Relaxed structures from a DFT study of these cases:
- Al on Ga's site with added H near the interface of amorphous Al2O3 on β-Ga2O3(-201)
- Al on Ga's site near the interface of amorphous Al2O3 on β-Ga2O3(-201)

They can include metastable forms and reference structures, such as a clean host or a free molecule. Learned potentials proposed many of the starting structures, and made any amorphous part.

A periodic cell (Al49Ga59HO162, charge +1), relaxed in r2SCAN:
271
Lattice="10.5862 0 0 0.3246 10.5813 0 0 0 25.3893" pbc="T T T"
Al 0.468 9.922 0.031
Ga 5.977 8.677 0.132
Ga 3.681 6.652 0.214
Ga 7.828 0.141 0.426
Ga 9.884 2.241 0.365
Ga 1.695 4.225 0.464
O 3.385 4.851 0.816
O 5.453 6.934 0.774
O 7.614 9.068 1.033
O 0.989 2.658 1.092
O 0.411 5.513 1.071
O 8.403 6.134 1.15
O 4.769 9.945 1.1
O 9.594 0.459 1.179
O 3.886 1.904 1.242
O 6.207 4.016 1.165
O 6.657 1.432 1.263
O 2.613 7.688 1.274
O 10.495 8.482 1.3
O 1.854 10.419 1.309
O 8.807 3.378 1.398
Ga 6.457 5.874 2.016
Ga 4.346 3.754 2.087
Ga 2.085 1.588 2.235
Ga 1.048 7.175 2.239
Ga 8.699 8.01 2.181
Ga 3.219 9.264 2.163
Ga 5.075 0.781 2.42
Ga 7.275 2.888 2.488
Ga 9.385 4.937 2.468
Ga 10.85 10.098 2.63
O 4.945 5.298 3.125
O 7.127 7.346 3.145
O 2.769 3.202 3.156
O 3.325 0.369 3.295
O 5.512 2.509 3.334
O 9.902 6.702 3.252
O 7.675 4.626 3.353
O 2.079 6.018 3.42
O 4.294 8.174 3.41
O 1.498 8.817 3.401
O 0.637 1.062 3.486
O 9.267 9.43 3.451
O 6.464 10.24 3.504
O 8.335 1.75 3.593
O 10.526 3.916 3.557
Ga 3.79 6.482 3.951
Ga 5.994 8.518 4.006
Ga 7.804 0.085 4.149
Ga 10.018 2.252 4.144
Ga 1.663 4.346 4.064
Ga 9.765 6.86 5.122
Ga 3.208 0.494 5.152
Ga 5.395 2.619 5.191
Ga 7.573 4.746 5.202
Ga 1.393 8.93 5.242
O 4.908 0.932 5.718
O 7.089 3.059 5.749
O 9.276 5.186 5.723
O 0.86 7.255 5.735
O 3.079 9.407 5.748
O 4.237 3.811 5.927
O 1.503 4.461 5.928
O 6.414 5.938 5.929
O 3.675 6.581 5.858
O 8.617 8.033 5.938
O 5.87 8.687 5.89
O 7.699 0.239 5.991
O 2.076 1.689 5.953
O 9.884 2.369 5.992
O 10.805 10.145 5.97
Ga 4.866 5.351 6.923
Ga 1.912 6.205 6.946
Ga 7.059 7.464 6.938
Ga 4.109 8.324 6.934
Ga 0.52 1.107 6.971
Ga 8.12 2.003 7.008
Ga 2.697 3.219 6.957
Ga 10.302 4.116 6.976
Ga 9.243 9.569 6.969
Ga 6.266 10.456 6.968
O 2.541 7.751 7.949
O 9.335 0.756 7.996
O 6.566 1.412 8.01
O 0.936 2.866 7.981
O 8.747 3.545 8.013
O 3.127 4.982 7.959
O 0.36 5.632 7.994
O 5.289 7.094 7.963
O 7.468 9.202 7.977
O 4.731 9.857 7.984
O 1.555 0.041 8.215
O 3.733 2.156 8.21
O 5.9 4.289 8.203
O 8.08 6.396 8.195
O 10.279 8.508 8.203
Ga 9.776 6.83 8.744
Ga 3.254 0.469 8.767
Ga 5.417 2.612 8.782
Ga 7.585 4.732 8.791
Ga 1.393 8.934 8.756
Ga 9.216 0.884 9.846
Ga 0.824 2.969 9.83
Ga 3.028 5.087 9.815
Ga 5.202 7.216 9.823
Ga 7.346 9.34 9.831
O 0.325 1.305 10.426
O 2.512 3.42 10.397
O 4.703 5.551 10.419
O 6.88 7.66 10.419
O 9.038 9.785 10.392
O 3.128 0.581 10.639
O 8.065 2.077 10.641
O 10.239 4.159 10.613
O 1.877 6.29 10.575
O 9.672 6.951 10.613
O 4.048 8.404 10.623
O 1.273 9.047 10.621
O 6.196 10.538 10.614
O 5.31 2.735 10.652
O 7.492 4.864 10.665
Ga 0.299 5.691 11.549
Ga 6.503 1.486 11.634
Ga 2.517 7.817 11.606
Ga 10.066 8.723 11.612
Ga 4.657 9.951 11.644
Ga 1.374 0.214 11.65
Ga 3.556 2.373 11.654
Ga 8.68 3.622 11.653
Ga 5.709 4.502 11.7
Ga 7.905 6.6 11.689
O 2.004 1.774 12.642
O 4.106 3.961 12.64
O 0.739 7.417 12.556
O 10.705 10.227 12.628
O 4.738 1.125 12.705
O 6.942 3.27 12.715
O 9.151 5.394 12.743
O 6.332 6.046 12.71
O 8.557 8.138 12.664
O 2.857 9.524 12.718
O 7.541 0.411 12.84
O 1.357 4.696 12.826
O 9.739 2.563 12.866
O 5.692 8.882 12.855
O 3.45 6.756 12.957
Ga 0.861 3.009 13.328
Ga 9.242 0.866 13.352
Al 2.986 5.108 13.38
Ga 7.386 9.313 13.418
H 0.733 7.211 13.495
Ga 5.143 7.244 13.471
Al 4.665 1.139 14.503
Al 6.894 3.35 14.503
Al 9.123 5.527 14.548
Al 2.72 9.631 14.519
O 6.288 1.736 14.95
O 8.545 3.891 15.041
O 4.406 10.101 14.964
O 1.254 0.267 15.126
O 2.88 4.917 15.112
O 9.082 0.999 15.196
O 0.857 3.04 15.218
O 5.67 4.497 15.173
O 0.203 5.916 15.155
O 3.547 2.257 15.332
O 7.994 6.673 15.317
O 5.318 7.364 15.33
O 7.26 9.487 15.269
O 2.186 8.242 15.453
O 9.962 8.739 15.644
Al 0.625 7.509 15.804
Al 6.407 6.038 15.872
Al 1.892 1.689 15.97
Al 4.085 3.86 16.027
Al 7.251 0.699 16.131
Al 1.299 4.653 16.139
Al 9.529 2.734 16.22
Al 5.496 9.073 16.197
Al 10.487 10.418 16.244
Al 8.337 8.356 16.457
O 5.622 0.208 17.024
O 7.889 2.313 17.012
O 0.071 1.485 17.099
O 10.404 4.133 17.165
O 8.662 10.283 17.283
O 2.608 4.173 17.35
O 6.812 5.256 17.396
O 1.227 7.04 17.408
O 6.703 8.15 17.376
O 4.001 9.158 17.391
Al 2.37 8.476 17.514
O 1.042 9.677 17.529
O 2.597 1.147 17.567
O 5.037 3.486 17.634
O 9.156 7.169 17.725
Al 4.108 0.264 17.934
Al 6.901 3.398 18.072
Al 1.041 0.646 18.339
Al 8.07 5.913 18.381
Al 3.754 4.125 18.677
Al 10.64 7.365 18.738
Al 7.779 0.55 18.864
Al 10.168 4.102 18.902
O 8.409 4.248 18.962
Al 6.637 8.3 19.149
O 6.605 1.923 19.168
O 2.301 8.098 19.448
O 4.138 5.573 19.626
O 10.655 5.739 19.577
O 4.371 0.485 19.689
O 7.567 9.643 19.749
O 0.463 2.882 19.828
O 7.451 6.808 19.755
O 4.98 8.357 19.769
O 9.154 0.718 19.897
O 10.332 8.607 19.93
O 1.178 0.253 19.983
O 3.464 2.966 19.981
Al 3.666 7.206 20.113
Al 5.205 2.094 20.299
Al 1.93 3.077 20.824
Al 1.264 9.186 20.824
Al 4.423 9.74 20.806
Al 10.514 1.304 20.945
Al 9.06 9.627 20.911
O 5.806 3.734 20.967
Al 5.008 5.297 21.343
Al 0.307 5.804 21.333
Al 7.966 6.496 21.43
O 1.646 4.654 21.679
O 9.222 5.237 21.848
O 4.076 6.861 21.794
O 2.914 9.438 21.761
O 0.949 7.323 21.942
O 8.656 8.033 21.928
O 10.602 10.247 21.922
O 5.404 1.49 21.987
O 1.556 1.85 21.973
O 6.386 6.236 22.097
O 5.532 9.339 22.113
O 9.487 2.219 22.247
O 8.148 10.563 22.328
Al 6.163 0.084 22.766
Al 5.605 3.144 22.784
O 4.273 4.4 22.76
Al 5.479 7.651 22.84
Al 8.884 3.738 22.921
Al 9.256 0.658 23.246
Al 2.637 4.751 23.184
O 7.189 3.709 23.505
Al 3.113 9.417 23.561
Al 1.739 1.722 23.697
Al 1 7.379 23.692
Al 8.634 8.286 23.687
O 6.924 7.965 23.991
O 3.064 0.535 24.1
O 2.059 3.405 24.169
O 2.199 6.142 24.198
O 9.891 7.036 24.21
O 4.266 8.157 24.186
O 1.529 8.957 24.241
O 0.238 1.023 24.363
O 5.276 2.419 24.421
O 9.765 4.153 24.409
O 9.419 9.723 24.404
O 6.214 10.501 24.517
O 8.265 1.666 24.676
Al 4.496 0.969 25.155
Al 6.827 2.879 25.165
Al 9.607 5.665 25.291

A periodic cell (Al49Ga59HO162, charge +1), relaxed in r2SCAN:
271
Lattice="10.5862 0 0 0.3246 10.5813 0 0 0 25.3893" pbc="T T T"
Al 0.469 9.929 0.028
Ga 5.978 8.677 0.129
Ga 3.686 6.653 0.218
Ga 9.886 2.25 0.348
Ga 7.835 0.14 0.42
Ga 1.696 4.231 0.439
O 3.384 4.852 0.822
O 5.454 6.938 0.788
O 7.612 9.073 1.04
O 0.991 2.668 1.086
O 0.406 5.511 1.074
O 4.771 9.948 1.104
O 9.599 0.465 1.179
O 3.888 1.907 1.239
O 6.211 4.016 1.162
O 8.396 6.131 1.162
O 6.66 1.429 1.266
O 2.616 7.687 1.284
O 10.494 8.487 1.31
O 1.855 10.425 1.314
O 8.817 3.382 1.405
Ga 6.463 5.878 2.021
Ga 4.346 3.757 2.086
Ga 2.085 1.597 2.229
Ga 1.046 7.18 2.242
Ga 8.698 8.018 2.185
Ga 3.22 9.271 2.163
Ga 5.076 0.787 2.417
Ga 7.277 2.892 2.481
Ga 9.389 4.941 2.474
Ga 10.849 10.107 2.628
O 4.945 5.303 3.133
O 2.771 3.204 3.168
O 7.128 7.353 3.16
O 3.323 0.379 3.298
O 5.511 2.519 3.336
O 9.9 6.71 3.259
O 7.674 4.632 3.358
O 2.075 6.028 3.433
O 4.29 8.185 3.422
O 1.495 8.826 3.407
O 0.637 1.071 3.492
O 9.267 9.441 3.46
O 6.458 10.252 3.516
O 8.331 1.763 3.604
O 10.525 3.926 3.574
Ga 3.789 6.491 3.953
Ga 5.992 8.529 4.011
Ga 10.016 2.259 4.148
Ga 1.665 4.353 4.068
Ga 7.8 0.096 4.152
Ga 9.756 6.883 5.125
Ga 3.195 0.518 5.15
Ga 5.382 2.645 5.19
Ga 7.563 4.769 5.202
Ga 1.383 8.953 5.244
O 4.892 0.962 5.729
O 9.264 5.212 5.737
O 7.075 3.086 5.761
O 0.847 7.281 5.752
O 3.065 9.435 5.762
O 4.227 3.837 5.944
O 1.496 4.485 5.938
O 6.41 5.96 5.944
O 3.666 6.602 5.867
O 8.611 8.055 5.95
O 5.861 8.708 5.899
O 7.687 0.262 5.997
O 2.068 1.712 5.97
O 9.875 2.392 6
O 10.796 10.167 5.982
Ga 4.855 5.379 6.935
Ga 7.052 7.49 6.947
Ga 4.1 8.348 6.936
Ga 0.507 1.132 6.979
Ga 8.108 2.029 7.01
Ga 2.685 3.248 6.969
Ga 10.294 4.142 6.98
Ga 1.904 6.23 6.95
Ga 9.233 9.592 6.976
Ga 6.255 10.482 6.969
O 9.317 0.78 8.002
O 6.551 1.441 8.019
O 0.924 2.899 7.995
O 8.741 3.569 8.028
O 3.108 5.017 7.988
O 0.355 5.654 8.015
O 5.277 7.12 7.973
O 2.533 7.771 7.968
O 7.458 9.231 7.985
O 4.721 9.883 7.992
O 1.539 0.07 8.228
O 3.716 2.198 8.232
O 5.887 4.322 8.219
O 8.074 6.429 8.216
O 10.267 8.536 8.222
Ga 3.243 0.502 8.757
Ga 5.406 2.645 8.791
Ga 7.575 4.761 8.791
Ga 9.773 6.856 8.76
Ga 1.386 8.96 8.763
Ga 9.186 0.917 9.849
Ga 0.797 3.027 9.841
Ga 2.99 5.142 9.845
Ga 5.167 7.249 9.829
Ga 7.334 9.376 9.837
O 0.293 1.355 10.42
O 2.473 3.482 10.444
O 4.672 5.587 10.442
O 6.851 7.698 10.418
O 9.022 9.819 10.415
O 3.116 0.63 10.628
O 8.029 2.114 10.639
O 9.665 6.992 10.639
O 4.003 8.417 10.637
O 1.255 9.08 10.63
O 6.176 10.576 10.614
O 5.283 2.784 10.667
O 10.246 4.219 10.669
O 7.475 4.897 10.667
O 1.838 6.317 10.684
Ga 1.351 0.266 11.611
Ga 6.472 1.526 11.648
Ga 8.654 3.654 11.646
Ga 0.256 5.771 11.627
Ga 10.074 8.745 11.629
Ga 4.638 9.975 11.619
Ga 3.537 2.411 11.661
Ga 5.681 4.532 11.716
Ga 7.874 6.642 11.674
Ga 2.463 7.857 11.672
O 1.982 1.812 12.631
O 10.704 10.276 12.635
O 4.723 1.183 12.717
O 6.909 3.309 12.743
O 4.069 3.996 12.683
O 9.113 5.423 12.746
O 6.325 6.069 12.71
O 8.53 8.168 12.662
O 2.872 9.597 12.668
O 7.508 0.447 12.843
O 9.702 2.594 12.844
O 0.684 7.546 12.764
O 5.67 8.906 12.839
O 1.288 4.772 13.019
O 3.438 6.772 12.986
Ga 9.212 0.9 13.341
Ga 0.821 2.985 13.379
Ga 7.36 9.345 13.413
Al 2.998 5.137 13.479
Ga 5.142 7.263 13.465
H 0.661 5.464 14.165
Al 2.798 9.748 14.433
Al 4.663 1.214 14.518
Al 6.863 3.387 14.541
Al 9.001 5.518 14.534
Al 0.548 7.764 14.542
O 10.763 5.969 14.937
O 4.448 10.158 14.937
O 6.284 1.769 15.002
O 1.288 0.25 15.136
O 8.525 3.898 15.064
O 2.151 8.252 15.148
O 9.084 0.99 15.18
O 0.731 2.916 15.208
O 5.651 4.552 15.218
O 2.848 5.014 15.229
O 7.986 6.706 15.319
O 5.308 7.384 15.316
O 7.258 9.496 15.258
O 3.521 2.31 15.361
O 9.966 8.767 15.399
Al 1.85 1.708 16.008
Al 6.407 6.105 15.96
Al 7.294 0.688 16.119
Al 4.086 3.885 16.106
Al 9.643 2.737 16.196
Al 5.549 9.067 16.164
Al 10.486 10.374 16.183
Al 8.439 8.325 16.448
Al 1.471 5.114 16.557
O 7.981 2.276 17.037
Al 2.332 8.325 16.966
O 5.636 0.135 17.055
O 0.107 1.388 17.12
O 10.538 4.201 17.172
O 8.718 10.206 17.234
O 1.485 6.78 17.295
O 6.736 8.075 17.339
O 3.939 9.057 17.252
O 6.933 5.254 17.402
O 1.026 9.466 17.446
O 2.598 1.04 17.548
O 2.729 4.183 17.461
O 5.132 3.487 17.663
O 9.315 7.189 17.685
Al 4.089 0.148 17.925
Al 6.997 3.392 18.093
Al 1.069 0.436 18.298
Al 8.222 5.939 18.367
Al 0.328 7.416 18.694
Al 7.806 0.515 18.84
Al 3.888 4.099 18.758
Al 10.244 4.096 18.914
O 8.493 4.242 18.956
Al 6.626 8.257 19.125
O 6.653 1.897 19.167
O 10.721 5.739 19.546
O 2.106 7.88 19.59
O 4.383 0.436 19.668
O 4.211 5.564 19.66
O 7.496 6.797 19.725
O 4.923 8.337 19.709
O 7.557 9.614 19.71
O 0.494 2.857 19.838
O 9.172 0.673 19.881
O 10.305 8.572 19.923
O 1.186 0.151 19.959
O 3.513 2.921 20.008
Al 3.615 7.169 20.12
Al 5.242 2.046 20.288
Al 1.96 3.054 20.821
Al 4.421 9.708 20.803
Al 10.547 1.258 20.914
Al 1.238 9.085 20.856
Al 9.068 9.589 20.883
O 5.833 3.711 20.959
Al 5.05 5.292 21.347
Al 0.342 5.809 21.303
Al 8.001 6.488 21.404
O 1.682 4.648 21.662
O 9.256 5.226 21.828
O 4.097 6.85 21.803
O 2.922 9.403 21.765
O 8.657 8.024 21.934
O 10.611 10.225 21.923
O 5.414 1.463 21.981
O 1.581 1.81 21.954
O 0.921 7.318 21.992
O 6.421 6.234 22.081
O 5.556 9.307 22.085
O 9.509 2.2 22.232
O 8.155 10.546 22.312
Al 6.173 0.056 22.755
Al 5.622 3.124 22.768
O 4.303 4.394 22.761
Al 5.493 7.635 22.835
Al 8.905 3.725 22.898
Al 9.268 0.639 23.221
Al 2.662 4.747 23.171
O 7.206 3.696 23.49
Al 3.11 9.398 23.561
Al 1.747 1.708 23.681
Al 0.989 7.36 23.731
Al 8.635 8.277 23.687
O 6.925 7.954 23.999
O 3.066 0.52 24.099
O 2.072 3.396 24.15
O 2.202 6.121 24.211
O 9.877 7.027 24.237
O 4.275 8.148 24.191
O 1.531 8.942 24.261
O 0.245 1.017 24.359
O 5.284 2.41 24.412
O 9.767 4.137 24.408
O 9.418 9.719 24.405
O 6.211 10.489 24.508
O 8.268 1.663 24.676
Al 4.498 0.965 25.147
Al 6.832 2.877 25.152
Al 9.591 5.647 25.298

A periodic cell (Al49Ga59HO162, charge +1), relaxed in r2SCAN:
271
Lattice="10.5862 0 0 0.3246 10.5813 0 0 0 25.3893" pbc="T T T"
Al 0.469 9.931 0.026
Ga 5.976 8.679 0.125
Ga 3.681 6.655 0.211
Ga 7.831 0.142 0.418
Ga 9.884 2.249 0.352
Ga 1.692 4.231 0.446
O 3.379 4.855 0.825
O 5.45 6.939 0.783
O 7.608 9.074 1.04
O 0.987 2.668 1.093
O 0.405 5.515 1.076
O 4.769 9.945 1.103
O 9.596 0.464 1.18
O 3.883 1.905 1.239
O 6.207 4.018 1.165
O 8.397 6.135 1.158
O 6.656 1.429 1.267
O 2.614 7.685 1.284
O 10.493 8.485 1.309
O 1.853 10.421 1.313
O 8.812 3.379 1.408
Ga 6.455 5.877 2.018
Ga 4.342 3.755 2.086
Ga 2.081 1.592 2.231
Ga 1.044 7.176 2.24
Ga 8.694 8.015 2.18
Ga 3.22 9.266 2.159
Ga 5.075 0.781 2.412
Ga 7.272 2.89 2.482
Ga 9.384 4.938 2.469
Ga 10.846 10.1 2.628
O 4.942 5.3 3.135
O 2.768 3.199 3.17
O 7.125 7.349 3.157
O 3.322 0.37 3.295
O 5.505 2.513 3.334
O 9.898 6.705 3.259
O 7.671 4.629 3.358
O 2.071 6.024 3.438
O 4.286 8.179 3.425
O 1.491 8.819 3.409
O 0.634 1.064 3.49
O 9.264 9.432 3.46
O 6.454 10.246 3.516
O 8.326 1.756 3.602
O 10.52 3.923 3.573
Ga 3.785 6.485 3.956
Ga 5.989 8.523 4.01
Ga 7.797 0.089 4.149
Ga 10.012 2.253 4.141
Ga 1.66 4.347 4.067
Ga 3.2 0.493 5.147
Ga 9.756 6.869 5.123
Ga 5.379 2.629 5.187
Ga 7.563 4.754 5.203
Ga 1.383 8.933 5.245
O 4.892 0.944 5.727
O 9.264 5.199 5.739
O 7.07 3.07 5.754
O 0.845 7.264 5.76
O 3.064 9.413 5.767
O 4.226 3.819 5.947
O 1.493 4.467 5.94
O 3.664 6.588 5.874
O 5.861 8.694 5.9
O 7.686 0.245 5.995
O 2.071 1.684 5.965
O 9.874 2.372 5.993
O 6.411 5.943 5.951
O 8.615 8.037 5.961
O 10.795 10.146 5.982
Ga 4.856 5.36 6.938
Ga 7.05 7.475 6.949
Ga 4.097 8.33 6.945
Ga 0.51 1.105 6.97
Ga 8.104 2.011 7
Ga 2.687 3.22 6.961
Ga 10.29 4.121 6.977
Ga 1.904 6.21 6.953
Ga 9.232 9.58 6.979
Ga 6.252 10.466 6.968
O 9.316 0.765 7.999
O 6.548 1.424 8.014
O 0.926 2.858 7.972
O 8.73 3.552 8.005
O 3.106 4.998 7.986
O 0.354 5.633 8.025
O 5.279 7.105 7.977
O 2.531 7.749 7.985
O 7.454 9.214 7.987
O 4.721 9.865 7.995
O 1.539 0.039 8.242
O 3.712 2.171 8.234
O 5.884 4.304 8.225
O 8.073 6.413 8.226
O 10.27 8.529 8.235
Ga 9.77 6.85 8.746
Ga 3.244 0.476 8.774
Ga 5.403 2.624 8.794
Ga 7.576 4.739 8.794
Ga 1.387 8.934 8.794
Ga 9.171 0.895 9.844
Ga 0.819 2.921 9.81
Ga 2.987 5.127 9.838
Ga 5.184 7.233 9.835
Ga 7.315 9.355 9.838
O 0.294 1.278 10.417
O 2.461 3.462 10.419
O 4.661 5.579 10.441
O 6.869 7.669 10.427
O 9.011 9.793 10.396
O 10.168 4.091 10.533
O 3.101 0.611 10.646
O 8.006 2.08 10.627
O 4.024 8.424 10.627
O 6.165 10.559 10.616
O 5.274 2.765 10.667
O 7.472 4.879 10.669
O 1.827 6.316 10.684
O 9.721 6.962 10.653
O 1.242 9.011 10.685
Ga 0.227 5.559 11.424
Ga 10.04 8.749 11.618
Ga 1.35 0.255 11.672
Ga 6.462 1.502 11.657
Ga 3.523 2.404 11.669
Ga 8.614 3.604 11.655
Ga 5.67 4.518 11.717
Ga 7.881 6.606 11.709
Ga 2.522 7.859 11.662
Ga 4.642 9.978 11.652
O 1.957 1.831 12.634
O 10.691 10.239 12.639
O 4.719 1.169 12.721
O 6.909 3.292 12.734
O 4.061 3.99 12.662
O 9.157 5.4 12.716
O 6.315 6.056 12.71
O 8.544 8.152 12.655
O 2.878 9.584 12.706
O 7.524 0.424 12.835
O 9.713 2.569 12.818
O 1.301 4.762 12.832
O 5.684 8.89 12.846
O 3.445 6.771 12.963
O 0.773 7.589 13.065
H 0.823 6.618 13.165
Ga 9.223 0.886 13.363
Ga 0.808 3.046 13.384
Al 2.955 5.132 13.425
Ga 7.374 9.328 13.432
Ga 5.142 7.255 13.488
Al 4.668 1.22 14.53
Al 6.887 3.397 14.538
Al 2.796 9.741 14.493
Al 9.127 5.535 14.552
O 6.296 1.776 14.977
O 8.549 3.915 15.033
Al 0.609 7.695 14.951
O 4.459 10.164 14.955
O 1.287 0.287 15.13
O 10.76 5.982 15.115
O 9.083 1.011 15.192
O 0.739 2.972 15.21
O 5.658 4.552 15.19
O 2.842 5.021 15.161
O 3.522 2.327 15.342
O 8.002 6.706 15.289
O 5.324 7.39 15.331
O 2.233 8.287 15.319
O 7.27 9.504 15.27
O 9.963 8.809 15.5
Al 6.431 6.084 15.907
Al 1.852 1.747 15.993
Al 7.292 0.727 16.133
Al 4.052 3.927 16.067
Al 9.629 2.786 16.201
Al 5.552 9.088 16.188
Al 10.475 10.421 16.235
Al 1.353 5.147 16.422
Al 8.416 8.341 16.456
O 5.647 0.19 17.047
O 7.954 2.334 17.012
O 0.103 1.442 17.124
O 10.477 4.202 17.184
Al 2.368 8.368 17.168
O 1.413 6.832 17.282
O 3.986 9.115 17.321
O 8.702 10.272 17.267
O 2.673 4.247 17.4
O 6.912 5.273 17.387
O 6.74 8.125 17.356
O 2.609 1.104 17.547
O 1.04 9.547 17.482
O 5.089 3.521 17.643
O 9.269 7.208 17.707
Al 4.107 0.217 17.924
Al 6.962 3.422 18.077
Al 1.081 0.519 18.306
Al 8.183 5.949 18.369
Al 3.82 4.136 18.71
Al 0.269 7.408 18.68
Al 7.788 0.54 18.86
Al 10.21 4.111 18.917
O 8.456 4.265 18.976
Al 6.627 8.281 19.134
O 6.633 1.928 19.158
O 2.157 7.953 19.491
O 4.182 5.58 19.65
O 10.706 5.753 19.553
O 4.381 0.472 19.675
O 7.475 6.81 19.732
O 4.938 8.354 19.733
O 7.551 9.636 19.732
O 0.472 2.879 19.847
O 9.154 0.697 19.901
O 10.318 8.589 19.917
O 1.181 0.203 19.964
O 3.489 2.959 19.985
Al 3.621 7.194 20.111
Al 5.227 2.086 20.285
Al 1.946 3.075 20.818
Al 1.244 9.131 20.827
Al 4.426 9.733 20.798
Al 10.532 1.286 20.921
Al 9.069 9.605 20.886
O 5.82 3.732 20.967
Al 5.028 5.306 21.339
Al 0.329 5.819 21.306
Al 7.986 6.495 21.405
O 1.666 4.66 21.67
O 2.917 9.419 21.748
O 9.245 5.238 21.835
O 4.082 6.866 21.797
O 8.659 8.029 21.926
O 10.611 10.239 21.921
O 5.414 1.485 21.978
O 1.577 1.834 21.958
O 0.94 7.329 21.965
O 6.405 6.244 22.082
O 5.54 9.331 22.099
O 9.502 2.212 22.244
O 8.153 10.548 22.325
Al 6.169 0.076 22.756
Al 5.616 3.144 22.77
O 4.291 4.409 22.763
Al 5.484 7.648 22.83
Al 8.899 3.738 22.905
Al 9.266 0.648 23.226
Al 2.65 4.755 23.174
O 7.201 3.708 23.497
Al 3.111 9.409 23.548
Al 1.744 1.718 23.682
Al 0.994 7.374 23.708
Al 8.633 8.29 23.678
O 6.924 7.965 23.992
O 3.065 0.529 24.093
O 2.066 3.404 24.158
O 2.198 6.134 24.208
O 9.883 7.039 24.223
O 4.27 8.156 24.187
O 1.533 8.953 24.251
O 0.244 1.024 24.362
O 5.279 2.422 24.413
O 9.765 4.149 24.412
O 9.42 9.724 24.407
O 6.21 10.501 24.511
O 8.266 1.668 24.68
Al 4.495 0.973 25.143
Al 6.83 2.883 25.152
Al 9.598 5.664 25.293
